formula  space group  system  theory  remark  electron work function [eV]
Ca3Ir2Zn3  Cmcm  (001) surface, 22.2 Å film  LDA  -  3.47
C$_{2}$MgSSc$_{4}$  P$\bar{6}$m2, hexagonal  (11$\bar{2}$0) facet, 6.7 Å film  GGA-PBEsol  -  2.96
Nb5In  P4/mmm  (101) surface, 9.6 Å film  GGA-PBEsol  -  3.65
Pd$_{2}$SiY  P6$_{3}$/mmc, hexagonal  (10$\bar{1}$0) facet, 14.7 Å film  r²SCAN  -  3.50
CuTaTi  P4/nmm, tetragonal  (100) facet, 6.4 Å film  optB88-vdW  -  3.79
MoPdV$_{2}$  P4/mmm, tetragonal  (110) facet, 10.8 Å film  HSE  -  4.37
Hf$_{4}$InRh  P4/mmm, tetragonal  (110) facet, 6.8 Å film  r²SCAN  -  4.12
Ag$_{8}$Sc  I4/mmm, tetragonal  (110) facet, 12.2 Å film  HISS  -  3.98
Te$_{4}$Zr$_{5}$  I4/m, tetragonal  (101) facet, 14.3 Å film  GGA-PBEsol  -  3.48
Ag$_{5}$BiMg$_{4}$  P4/mmm, tetragonal  (110) facet, 7.1 Å film  r²SCAN  -  3.99
Rh$_{8}$Ti  I4/mmm, tetragonal  (110) facet, 5.7 Å film  GGA-PBEsol  -  4.89
YScSb2  Pmmn  (010) surface, 12.0 Å film  GGA-PBEsol  -  4.20
NbRu4CuAl4  Amm2  (010) surface, 6.3 Å film  r²SCAN  -  4.73
Pt2Zn4AlSi  -  (11-20) film, about 10 Å thick (on the ordered crystal's own axes), with Pd for the outermost Pt  SOGGA  -  4.72
NiPdY$_{4}$  C2/c, monoclinic  (001) facet, 7.7 Å film  r²SCAN  -  3.15
AuPt$_{2}$Sn$_{4}$  -  (0001) thin film, about 9 Å thick (on the ordered crystal's own axes)  WC  -  4.03
In$_{3}$S$_{2}$Se$_{2}$  C2/m, monoclinic  (110) facet, 7.4 Å film  PBEsol+D3(BJ)  -  5.05
Be$_{6}$NiZn  R$\bar{3}$m, rhombohedral  (11$\bar{2}$0) facet, 3.7 Å film  SG4  -  4.89
Ag$_{2}$LaSn  P6$_{3}$/mmc, hexagonal  (10$\bar{1}$0) facet, 12.4 Å film  r2SCAN+SOC  -  3.15
CuMo$_{4}$Nb$_{5}$  P4/mmm, tetragonal  (101) facet, 9.4 Å film  GGA-PBEsol  -  3.74
Fe$_{3}$SiV$_{2}$  P6$_{3}$/mmc, hexagonal  (10$\bar{1}$0) facet, 12.0 Å film  GGA-PBEsol  doubtful  4.65
C$_{2}$InSbV$_{4}$  P$\bar{6}$m2, hexagonal  (11$\bar{2}$0) facet, 7.7 Å film  r2SCAN+SOC  -  4.13
Al$_{2}$AuTi$_{3}$  P4/mmm, tetragonal  (110) facet, 6.0 Å film  GGA-PBEsol  -  4.17
Au$_{2}$Pd$_{6}$Pt  C2/m, monoclinic  (100) facet, 4.2 Å film  r²SCAN  -  4.98
BaLaAu4  I-4m2  (100) surface, 6.3 Å film  r2SCAN+SOC  -  3.31
MnNi$_{2}$Zn  Fm$\bar{3}$m, cubic  (110) facet, 8.0 Å film  HISS  -  4.23
Hf$_{2}$Nb$_{2}$Zn  I4/mmm, tetragonal  (110) facet, 7.0 Å film  optPBE-vdW  -  4.51
Au$_{3}$GeSb  P$\bar{1}$, triclinic  (100) facet, 8.5 Å film  r²SCAN  -  4.66
NbPTa$_{2}$  Cmcm, orthorhombic  (010) facet, 14.4 Å film  mBEEF  -  4.39
Ta$_{2}$W$_{3}$  R$\bar{3}$m, rhombohedral  (11$\bar{2}$0) facet, 9.0 Å film  GGA-PBEsol  -  4.79
AuCuMgY  -  (110) thin film, about 7 Å thick, with Ag for the outermost Au  GGA-PBEsol  -  3.44
AgMg$_{6}$Pt$_{2}$  P$\bar{3}$m1, trigonal  (10$\bar{1}$0) facet, 8.0 Å film  HSE12  -  3.84